{"compound": "RbPbBi", "space_group": "P63mc", "system": "+3% biaxial strain in the (11-20) plane", "method": "PBEsol", "E_strain [meV per atom]": 6.882, "half-trace of the in-plane stress tensor (compression negative) [GPa]": 0.892}
{"compound": "Zr₃MoRu₂Si₃", "space_group": "Amm2, No. 38", "system": "ε = -1.5% along [001], all other strain components zero", "method": "r2SCAN", "E_strain [meV per atom]": 4.315, "applied uniaxial stress (σ > 0 for tension) [GPa]": -5.594}
{"compound": "NaAu₃ZrTe₄", "space_group": "P4̄2m, No. 111", "system": "-1.2% (100) biaxial strain", "method": "r2SCAN+SOC", "E_strain [meV per atom]": 1.695, "half-trace of the in-plane stress tensor (compression negative) [GPa]": -0.753}
{"compound": "rhodochrosite (manganese carbonate)", "space_group": "R3̄c, No. 167", "system": "[0001] axis strained uniaxially by +2%", "method": "MACE-MPA-0 (machine-learned potential)", "E_strain [meV per atom]": 1.338, "applied uniaxial stress (σ > 0 for tension) [GPa]": 1.932}
{"compound": "ScF3", "space_group": "Pm-3m", "system": "-2% uniaxial strain along [110]", "method": "LDA", "E_strain [meV per atom]": 1.460, "applied uniaxial stress (σ > 0 for tension) [GPa]": -1.268}
{"compound": "BaAs2O6", "space_group": "C2/c", "system": "+1.5% uniaxial strain along [001]", "method": "SevenNet-0+D3(BJ) (machine-learned potential)", "E_strain [meV per atom]": 1.093, "applied uniaxial stress (σ > 0 for tension) [GPa]": 1.627}
{"compound": "K2TaBr6", "space_group": "Fm-3m", "system": "+2.4% uniaxial strain along [110], other dimensions held", "method": "MACE-MPA-0 (machine-learned potential)", "E_strain [meV per atom]": 0.790, "applied uniaxial stress (σ > 0 for tension) [GPa]": 0.292}
{"compound": "TiNi5Cu2", "space_group": "I4/mmm", "system": "+1.6% biaxial strain in the (001) plane, other dimensions held", "method": "PBEsol", "E_strain [meV per atom]": 7.269, "half-trace of the in-plane stress tensor (compression negative) [GPa]": 6.375}
{"compound": "Pt₅CuP", "space_group": "P4/mmm, No. 123", "system": "under biaxial strain of +1.5% in the (001) plane, other dimensions fixed", "method": "r2SCAN", "remark": "doubtful", "E_strain [meV per atom]": 10.55}
{"compound": "Co₃Ni₃GeSi₅", "space_group": "Pmm2, No. 25", "system": "under biaxial strain of -1.5% in the (001) plane, other dimensions fixed", "method": "PET-OMat-S (machine-learned potential)", "E_strain [meV per atom]": 6.580, "half-trace of the in-plane stress tensor (compression negative) [GPa]": -6.220}
{"compound": "Ta₂W₃C₂N₃", "space_group": "Amm2, No. 38", "system": "-1.5% (010) biaxial strain", "method": "PBEsol", "E_strain [meV per atom]": 13.86, "half-trace of the in-plane stress tensor (compression negative) [GPa]": -14.24}
{"compound": "hexagonal Ti₃Sn", "system": "[0001] axis strained uniaxially by +0.75%", "method": "r2SCAN", "E_strain [meV per atom]": 0.425, "applied uniaxial stress (σ > 0 for tension) [GPa]": 1.468}
{"compound": "mercurous iodide", "space_group": "I4/mmm, No. 139", "system": "-3% (001) biaxial strain", "method": "vdW-DF-cx", "remark": "doubtful: it relaxed to a cell whose proportions differ from the given one's by over 8%", "E_strain [meV per atom]": 9.061, "half-trace of the in-plane stress tensor (compression negative) [GPa]": -1.573}
{"compound": "La₂Mo₄O₁₅", "space_group": "P2₁/c, No. 14", "system": "+1% (001) biaxial strain", "method": "r2SCAN", "E_strain [meV per atom]": 0.791, "half-trace of the in-plane stress tensor (compression negative) [GPa]": 0.870}
{"compound": "RbUO3Cl", "space_group": "P21/m", "system": "+3% uniaxial strain along [100], other dimensions held", "method": "PBEsol", "E_strain [meV per atom]": 2.739, "applied uniaxial stress (σ > 0 for tension) [GPa]": 1.350}
{"compound": "orthorhombic lanthanum cuprate", "system": "-1% (001) biaxial strain", "method": "PET-OMAD-S (machine-learned potential)", "remark": "doubtful: it relaxed to a cell whose proportions differ from the given one's by over 8%", "E_strain [meV per atom]": 2.455, "half-trace of the in-plane stress tensor (compression negative) [GPa]": -2.762}